Q: What does r2SCAN+rVV10 with HSE06 band edges give for Pnma NaMgF3(010) on Cmce P(010)?
A: The band offset VBM(NaMgF3) − VBM(P) is -5.08 eV and the band offset CBM(NaMgF3) − CBM(P) is 4.13 eV.